Computed values

We ran one-shot HSE06 on r2SCAN+rVV10 orbitals and geometries on the 6-cation-layer rutile (P42/mnm) TiO2(110) slab in vacuum ((2×1) slab cell, clean, 2 Dy-for-Ti substitution and 1 V_O per 38 Å² surface unit cell, dopants in the surface cation plane) (remark: not checked against measurements; includes a lasting rearrangement of the host) and found that its solution energy (taking up bixbyite Dy2O3 and giving off rutile TiO2) is 0.328 eV per Dy.